Relaxed structures from a DFT study of Pb on Si's site at the perfect 60° dislocation in Si (Fd-3m)

They can include metastable forms and reference structures, such as a clean host or a free molecule. Learned potentials proposed many of the starting structures, and made any amorphous part.

The defect in the dipole's cell (PbSi575), relaxed in r2SCAN:
576
Lattice="18.2425 -18.9558 -1.0481 21.6862 18.9558 0.6063 0 0 15.3992" pbc="T T T"
Si 23.81 -0.395 -0.185
Si 25.947 0.455 -0.192
Si 17.622 -2.763 -0.063
Si 19.824 -16.203 0.008
Si 22.108 -15.407 0.021
Si 20.047 -6.722 0.049
Si 22.258 -5.924 0.048
Si 15.474 -3.599 0.006
Si 22.097 -3.558 -0.035
Si 24.302 -2.731 -0.018
Si 15.5 -15.419 0.065
Si 15.643 -13.072 0.134
Si 22.269 -13.041 0.07
Si 24.541 -12.284 0.111
Si 17.848 -12.246 0.087
Si 17.891 -9.888 0.105
Si 24.582 -9.894 0.107
Si 20.101 -9.085 0.081
Si 13.499 -6.835 0.144
Si 26.823 -6.691 0.122
Si 15.64 -5.952 0.086
Si 11.299 -3.182 0.141
Pb 29.154 -3.243 0.112
Si 13.539 -9.153 0.174
Si 26.834 -9.105 0.167
Si 29.102 -5.942 0.189
Si 11.34 -9.883 0.341
Si 10.893 -0.934 0.33
Si 31.791 -2.566 0.366
Si 32.304 -0.258 0.448
Si 9.128 -6.145 0.481
Si 38.803 -0.424 0.511
Si 34.56 0.434 0.515
Si 6.914 -6.785 0.603
Si 9.145 -3.859 0.586
Si 34.972 2.759 0.729
Si 4.995 -2.747 0.755
Si 30.791 3.842 0.896
Si 33.024 6.768 0.879
Si 5.438 -0.412 0.968
Si 7.712 0.308 1.037
Si 1.152 0.411 0.972
Si 30.808 6.127 1.001
Si 8.402 2.617 1.132
Si 28.597 9.865 1.141
Si 29.045 0.902 1.152
Si 28.638 3.154 1.339
Si 10.842 3.286 1.341
Si 10.841 5.739 1.295
Si 26.436 6.817 1.337
Si 13.09 9.051 1.314
Si 26.398 9.135 1.308
Si 24.305 13.068 1.349
Si 17.675 5.911 1.433
Si 24.291 5.944 1.396
Si 13.096 6.627 1.359
Si 19.886 6.711 1.431
Si 19.836 9.074 1.401
Si 15.345 9.857 1.374
Si 22.047 9.88 1.376
Si 22.098 12.239 1.395
Si 15.398 12.252 1.372
Si 17.672 13.02 1.413
Si 24.463 15.419 1.417
Si 15.621 2.722 1.494
Si 22.303 2.752 1.542
Si 17.828 3.546 1.514
Si 24.45 3.593 1.476
Si 17.848 15.388 1.462
Si 20.131 16.189 1.475
Si 13.974 -0.46 1.673
Si 20.532 -0.412 1.726
Si 16.112 0.386 1.662
Si 22.706 0.41 1.735
Si 27.152 -0.247 1.786
Si 18.763 -15.398 1.946
Si 18.749 -3.569 1.879
Si 14.374 -2.81 1.925
Si 20.931 -2.759 1.868
Si 16.528 -16.234 1.97
Si 18.93 -13.038 2.002
Si 21.168 -12.239 1.996
Si 21.218 -9.871 2.006
Si 16.795 -9.098 2.036
Si 23.455 -9.083 2.022
Si 16.736 -6.745 2.011
Si 23.418 -6.701 1.985
Si 18.92 -5.929 1.966
Si 25.653 -5.885 2.023
Si 12.363 -3.91 2.045
Si 25.498 -3.497 1.963
Si 14.577 -12.261 2.067
Si 14.611 -9.925 2.095
Si 27.973 -9.932 2.114
Si 12.435 -6.192 2.122
Si 30.242 -6.667 2.157
Si 32.527 -5.887 2.245
Si 27.671 -2.539 2.152
Si 10.236 -9.165 2.305
Si 32.708 -3.498 2.321
Si 31.178 0.714 2.265
Si 10.23 -6.865 2.366
Si 35.035 -2.762 2.367
Si 35.52 -0.424 2.442
Si 8.127 -2.953 2.546
Si 37.786 0.383 2.458
Si 5.866 -5.964 2.551
Si 5.941 -3.638 2.648
Si 33.958 3.616 2.671
Si 10.847 -0.901 2.774
Si 31.752 2.94 2.762
Si 34.056 5.946 2.775
Si 2.195 -0.398 2.898
Si 4.483 0.404 2.936
Si 8.57 -0.672 2.958
Si 4.955 2.74 2.994
Si 29.715 6.827 2.976
Si 29.697 9.13 3.036
Si 7.3 3.461 3.06
Si 7.419 5.851 3.093
Si 27.549 6.048 3.242
Si 9.708 6.591 3.199
Si 11.972 9.869 3.237
Si 25.309 9.936 3.226
Si 12.149 2.622 3.321
Si 14.287 5.871 3.306
Si 16.52 6.69 3.345
Si 23.186 6.733 3.32
Si 16.483 9.07 3.31
Si 23.135 9.086 3.295
Si 18.722 9.86 3.326
Si 18.778 12.228 3.336
Si 25.346 12.262 3.259
Si 21.018 13.031 3.331
Si 25.54 2.825 3.429
Si 14.396 3.49 3.384
Si 21.17 3.562 3.448
Si 27.641 3.722 3.37
Si 21.004 5.92 3.363
Si 21.2 15.39 3.39
Si 23.442 16.22 3.372
Si 12.689 0.303 3.502
Si 18.989 2.749 3.461
Si 17.217 -0.425 3.629
Si 19.379 0.402 3.623
Si 23.913 -0.384 3.684
Si 26.066 0.526 3.703
Si 22.083 -3.553 3.823
Si 17.629 -2.768 3.794
Si 19.826 -16.196 3.861
Si 15.469 -15.431 3.902
Si 22.108 -15.395 3.871
Si 22.273 -13.03 3.92
Si 17.841 -12.252 3.935
Si 20.099 -9.086 3.929
Si 20.047 -6.721 3.896
Si 15.639 -5.958 3.941
Si 22.258 -5.921 3.896
Si 15.484 -3.604 3.85
Si 11.221 -3.002 3.854
Si 24.288 -2.738 3.85
Si 15.631 -13.077 3.972
Si 24.546 -12.268 3.958
Si 17.888 -9.892 3.954
Si 24.591 -9.875 3.956
Si 26.847 -9.079 4.015
Si 13.511 -6.875 4.049
Si 26.835 -6.653 3.971
Si 29.084 -5.763 4.027
Si 29.065 -3.305 4.012
Si 13.543 -9.185 4.053
Si 11.337 -9.906 4.197
Si 31.51 -2.633 4.189
Si 32.068 -0.299 4.206
Si 9.137 -6.099 4.318
Si 34.412 0.413 4.325
Si 6.924 -6.758 4.445
Si 9.137 -3.801 4.41
Si 38.818 -0.429 4.37
Si 5.021 -2.749 4.621
Si 34.926 2.737 4.562
Si 33.014 6.742 4.737
Si 1.143 0.419 4.819
Si 30.8 3.786 4.771
Si 5.54 -0.424 4.858
Si 30.8 6.083 4.863
Si 7.883 0.287 4.975
Si 8.434 2.623 4.994
Si 28.6 9.89 4.984
Si 26.424 6.859 5.132
Si 26.395 9.169 5.128
Si 10.857 3.293 5.2
Si 10.848 5.742 5.152
Si 24.29 5.957 5.244
Si 13.102 6.622 5.217
Si 13.096 9.04 5.176
Si 15.347 9.856 5.228
Si 22.048 9.882 5.227
Si 15.398 12.25 5.227
Si 22.1 12.241 5.248
Si 24.311 13.064 5.21
Si 15.609 2.722 5.342
Si 28.714 2.985 5.324
Si 24.435 3.607 5.338
Si 17.672 5.908 5.285
Si 19.884 6.709 5.285
Si 19.836 9.073 5.253
Si 17.673 13.015 5.266
Si 17.867 15.38 5.327
Si 24.479 15.418 5.282
Si 20.141 16.185 5.331
Si 22.294 2.759 5.386
Si 17.823 3.541 5.365
Si 13.84 -0.505 5.496
Si 16.006 0.374 5.496
Si 20.541 -0.411 5.558
Si 22.703 0.415 5.551
Si 18.747 -3.574 5.735
Si 20.924 -2.76 5.724
Si 27.24 -0.313 5.68
Si 16.508 -16.232 5.812
Si 18.752 -15.402 5.794
Si 21.165 -12.241 5.847
Si 23.412 -6.705 5.835
Si 18.926 -5.932 5.817
Si 12.289 -3.742 5.808
Si 25.531 -3.506 5.796
Si 14.374 -2.813 5.762
Si 18.925 -13.042 5.852
Si 14.593 -12.277 5.923
Si 21.215 -9.873 5.856
Si 16.799 -9.098 5.887
Si 23.454 -9.085 5.872
Si 16.743 -6.744 5.862
Si 12.386 -6.066 5.938
Si 25.647 -5.889 5.875
Si 27.781 -2.635 5.877
Si 14.628 -9.952 5.955
Si 27.975 -9.918 5.961
Si 30.228 -6.612 5.982
Si 10.239 -9.147 6.145
Si 32.518 -5.869 6.088
Si 32.642 -3.477 6.123
Si 10.221 -6.845 6.205
Si 34.994 -2.755 6.189
Si 35.467 -0.417 6.248
Si 31.369 0.656 6.222
Si 37.756 0.386 6.286
Si 5.885 -5.959 6.407
Si 8.19 -2.953 6.419
Si 29.089 0.885 6.404
Si 5.988 -3.63 6.511
Si 33.999 3.622 6.535
Si 31.811 2.937 6.635
Si 34.072 5.948 6.63
Si 2.177 -0.394 6.73
Si 4.445 0.417 6.747
Si 4.955 2.748 6.836
Si 29.706 6.848 6.816
Si 8.772 -0.729 6.915
Si 7.302 3.479 6.9
Si 7.42 5.866 6.938
Si 29.7 9.148 6.877
Si 9.709 6.604 7.046
Si 27.571 3.894 7.134
Si 27.5 6.176 7.059
Si 23.14 9.093 7.146
Si 11.964 9.905 7.069
Si 25.327 9.912 7.086
Si 25.365 12.248 7.115
Si 12.152 2.589 7.181
Si 14.393 3.477 7.239
Si 14.285 5.86 7.162
Si 21.011 5.919 7.214
Si 16.517 6.685 7.197
Si 23.192 6.743 7.17
Si 16.482 9.065 7.161
Si 18.719 9.857 7.177
Si 18.775 12.224 7.189
Si 21.014 13.027 7.183
Si 21.198 15.386 7.244
Si 23.431 16.225 7.217
Si 18.99 2.749 7.311
Si 25.555 2.802 7.253
Si 21.172 3.559 7.3
Si 17.213 -0.421 7.444
Si 12.752 0.276 7.425
Si 23.815 -0.398 7.515
Si 19.387 0.402 7.452
Si 25.953 0.45 7.505
Si 17.613 -2.764 7.637
Si 19.825 -16.2 7.708
Si 22.11 -15.402 7.721
Si 20.045 -6.724 7.749
Si 22.255 -5.925 7.747
Si 15.467 -3.601 7.705
Si 22.095 -3.559 7.664
Si 24.303 -2.737 7.682
Si 15.482 -15.433 7.765
Si 15.636 -13.082 7.833
Si 22.274 -13.034 7.77
Si 17.842 -12.251 7.787
Si 24.548 -12.27 7.81
Si 17.888 -9.892 7.805
Si 24.594 -9.875 7.807
Si 20.099 -9.087 7.78
Si 13.497 -6.836 7.843
Si 26.841 -6.647 7.82
Si 15.638 -5.953 7.785
Si 29.092 -3.301 7.834
Si 11.299 -3.182 7.841
Si 13.538 -9.153 7.873
Si 26.85 -9.074 7.866
Si 29.095 -5.756 7.884
Si 11.339 -9.883 8.041
Si 10.893 -0.934 8.03
Si 31.539 -2.632 8.051
Si 32.229 -0.322 8.144
Si 9.129 -6.145 8.181
Si 38.801 -0.424 8.21
Si 34.506 0.398 8.215
Si 6.914 -6.785 8.303
Si 9.145 -3.859 8.286
Si 34.948 2.733 8.427
Si 5.001 -2.747 8.454
Si 30.791 3.842 8.595
Si 33.023 6.768 8.578
Si 5.441 -0.412 8.667
Si 7.714 0.309 8.737
Si 1.151 0.413 8.672
Si 30.808 6.127 8.7
Si 29.042 0.918 8.849
Si 8.403 2.618 8.832
Si 28.597 9.866 8.84
Si 28.636 3.165 9.039
Si 10.843 3.287 9.041
Si 10.842 5.741 8.995
Si 26.436 6.819 9.037
Si 13.088 9.059 9.014
Si 26.398 9.137 9.008
Si 24.307 13.067 9.048
Si 17.676 5.911 9.133
Si 24.29 5.948 9.092
Si 13.095 6.631 9.059
Si 19.887 6.71 9.131
Si 19.838 9.073 9.101
Si 15.343 9.863 9.074
Si 22.048 9.88 9.077
Si 22.101 12.238 9.095
Si 15.39 12.259 9.072
Si 17.666 13.022 9.112
Si 24.471 15.418 9.117
Si 15.622 2.718 9.194
Si 22.302 2.753 9.239
Si 17.827 3.546 9.215
Si 24.447 3.599 9.165
Si 17.837 15.39 9.162
Si 20.125 16.189 9.175
Si 13.973 -0.461 9.374
Si 20.528 -0.411 9.422
Si 27.176 -0.286 9.45
Si 16.111 0.383 9.362
Si 22.703 0.41 9.428
Si 18.759 -15.399 9.644
Si 18.741 -3.571 9.574
Si 25.534 -3.496 9.637
Si 14.371 -2.811 9.626
Si 20.92 -2.76 9.559
Si 16.523 -16.237 9.668
Si 18.929 -13.039 9.701
Si 21.168 -12.238 9.695
Si 21.218 -9.871 9.704
Si 16.793 -9.1 9.735
Si 23.456 -9.081 9.721
Si 16.734 -6.747 9.71
Si 23.416 -6.7 9.683
Si 18.917 -5.931 9.665
Si 25.65 -5.882 9.72
Si 12.361 -3.911 9.746
Si 27.779 -2.606 9.674
Si 14.575 -12.264 9.766
Si 14.61 -9.927 9.794
Si 27.974 -9.923 9.81
Si 30.228 -6.619 9.837
Si 12.434 -6.193 9.822
Si 32.519 -5.879 9.946
Si 10.236 -9.165 10.005
Si 32.641 -3.491 9.986
Si 34.994 -2.76 10.047
Si 31.167 0.713 9.965
Si 10.229 -6.866 10.066
Si 35.505 -0.429 10.135
Si 8.129 -2.953 10.247
Si 37.775 0.382 10.153
Si 5.867 -5.965 10.252
Si 5.943 -3.639 10.348
Si 33.955 3.613 10.37
Si 10.847 -0.902 10.475
Si 31.75 2.937 10.461
Si 34.054 5.943 10.474
Si 2.198 -0.398 10.595
Si 4.484 0.405 10.635
Si 8.57 -0.672 10.658
Si 4.956 2.742 10.693
Si 29.714 6.828 10.676
Si 29.697 9.13 10.736
Si 7.302 3.464 10.758
Si 7.421 5.855 10.792
Si 27.549 6.049 10.943
Si 9.709 6.597 10.896
Si 11.963 9.9 10.92
Si 25.309 9.935 10.927
Si 12.149 2.621 11.021
Si 14.289 5.867 11.001
Si 16.52 6.69 11.044
Si 23.188 6.732 11.019
Si 16.484 9.071 11.007
Si 23.136 9.085 10.995
Si 18.723 9.859 11.024
Si 18.778 12.227 11.032
Si 25.347 12.261 10.959
Si 21.018 13.03 11.029
Si 25.542 2.823 11.104
Si 14.397 3.487 11.081
Si 21.17 3.561 11.146
Si 27.642 3.724 11.072
Si 21.005 5.919 11.063
Si 21.207 15.389 11.082
Si 23.447 16.22 11.067
Si 12.689 0.302 11.202
Si 18.989 2.748 11.161
Si 17.218 -0.426 11.329
Si 19.379 0.401 11.321
Si 23.91 -0.383 11.374
Si 26.064 0.525 11.358
Si 22.081 -3.555 11.501
Si 17.629 -2.769 11.494
Si 24.285 -2.737 11.515
Si 19.827 -16.197 11.557
Si 15.468 -15.431 11.6
Si 22.108 -15.395 11.569
Si 22.272 -13.03 11.618
Si 17.84 -12.252 11.634
Si 20.099 -9.087 11.628
Si 20.046 -6.722 11.595
Si 15.638 -5.959 11.641
Si 22.257 -5.922 11.594
Si 15.484 -3.605 11.551
Si 29.066 -3.306 11.636
Si 11.221 -3.002 11.556
Si 15.63 -13.077 11.671
Si 24.545 -12.268 11.657
Si 17.887 -9.892 11.653
Si 24.591 -9.876 11.655
Si 26.847 -9.079 11.714
Si 13.511 -6.875 11.748
Si 26.835 -6.653 11.666
Si 29.083 -5.764 11.733
Si 13.542 -9.185 11.753
Si 11.336 -9.907 11.896
Si 31.508 -2.632 11.894
Si 32.065 -0.297 11.906
Si 9.137 -6.1 12.019
Si 34.411 0.412 12.025
Si 6.924 -6.758 12.145
Si 9.137 -3.801 12.111
Si 38.819 -0.429 12.061
Si 5.021 -2.749 12.32
Si 34.925 2.737 12.261
Si 33.013 6.74 12.436
Si 1.144 0.419 12.514
Si 30.797 3.783 12.469
Si 5.54 -0.424 12.557
Si 30.798 6.082 12.562
Si 7.883 0.287 12.674
Si 8.434 2.623 12.692
Si 28.6 9.889 12.685
Si 10.848 5.742 12.848
Si 26.424 6.857 12.833
Si 26.394 9.168 12.829
Si 10.857 3.293 12.898
Si 24.293 5.949 12.94
Si 13.102 6.621 12.904
Si 13.097 9.039 12.853
Si 15.346 9.857 12.923
Si 22.048 9.88 12.927
Si 22.101 12.24 12.946
Si 15.396 12.252 12.923
Si 24.311 13.064 12.91
Si 15.611 2.722 13.041
Si 28.714 2.977 13.026
Si 24.441 3.596 13.029
Si 17.672 5.907 12.983
Si 19.885 6.708 12.984
Si 19.836 9.072 12.952
Si 17.673 13.015 12.96
Si 17.869 15.379 12.996
Si 24.479 15.418 12.98
Si 20.142 16.185 13.014
Si 22.295 2.758 13.084
Si 17.824 3.54 13.065
Si 13.842 -0.506 13.196
Si 16.008 0.374 13.197
Si 22.705 0.415 13.246
Si 20.544 -0.413 13.255
Si 27.207 -0.262 13.338
Si 18.755 -3.573 13.432
Si 20.935 -2.76 13.416
Si 27.662 -2.568 13.381
Si 16.514 -16.23 13.508
Si 18.755 -15.402 13.492
Si 18.926 -13.041 13.55
Si 21.165 -12.242 13.546
Si 23.413 -6.707 13.534
Si 18.928 -5.931 13.517
Si 12.291 -3.742 13.509
Si 25.482 -3.509 13.463
Si 14.376 -2.814 13.463
Si 14.594 -12.276 13.622
Si 21.215 -9.874 13.555
Si 16.8 -9.097 13.586
Si 23.453 -9.088 13.571
Si 16.745 -6.743 13.561
Si 12.386 -6.067 13.638
Si 25.648 -5.894 13.571
Si 14.629 -9.95 13.654
Si 27.975 -9.925 13.657
Si 30.243 -6.66 13.664
Si 10.239 -9.148 13.845
Si 32.525 -5.874 13.792
Si 32.706 -3.478 13.798
Si 10.221 -6.845 13.905
Si 35.036 -2.757 13.868
Si 35.483 -0.414 13.94
Si 31.374 0.657 13.924
Si 37.767 0.388 13.98
Si 5.884 -5.959 14.107
Si 8.188 -2.953 14.12
Si 29.089 0.869 14.106
Si 5.986 -3.63 14.212
Si 34.001 3.624 14.234
Si 31.811 2.941 14.333
Si 34.073 5.95 14.329
Si 2.175 -0.394 14.427
Si 4.443 0.415 14.445
Si 4.954 2.746 14.534
Si 29.706 6.847 14.515
Si 8.771 -0.729 14.615
Si 7.3 3.476 14.599
Si 7.418 5.862 14.636
Si 29.7 9.147 14.577
Si 9.708 6.598 14.743
Si 27.572 3.887 14.836
Si 27.501 6.171 14.759
Si 23.141 9.088 14.845
Si 11.975 9.875 14.752
Si 25.326 9.911 14.787
Si 25.364 12.248 14.815
Si 12.152 2.59 14.879
Si 14.393 3.479 14.936
Si 14.284 5.863 14.856
Si 21.012 5.917 14.913
Si 16.516 6.685 14.895
Si 23.195 6.736 14.87
Si 16.481 9.065 14.858
Si 18.719 9.857 14.875
Si 18.775 12.225 14.885
Si 21.013 13.027 14.88
Si 21.192 15.387 14.935
Si 23.427 16.224 14.913
Si 18.992 2.748 15.011
Si 25.552 2.803 14.956
Si 21.175 3.557 15
Si 17.217 -0.421 15.144
Si 12.752 0.276 15.124
Si 19.392 0.4 15.152
